α-cristobalite SiO2(101) with a single-silanol density of 4.9 nm⁻², reaction O-SiH2(NEt2)* + H2 → O-SiH3* + HNEt2 (co-reactant's ligand exchange; following O-H* + SiH2(NEt2)2 → O-SiH2(NEt2)* + HNEt2; the grafted Si is bonded to one O of the surface), cell area 1.63 nm² by rev-vdW-DF2//r2SCAN+rVV10 (remark: not checked against measurements) → energy of adsorption of the unreacted species (exothermic taken as negative) -0.05 eV, reaction energy after byproduct desorption, relative to the separated reactants 0.96 eV, reaction energy from isolated reactants to adsorbed products (before desorption) 0.43 eV, ΔE_des (gaseous product) 0.54 eV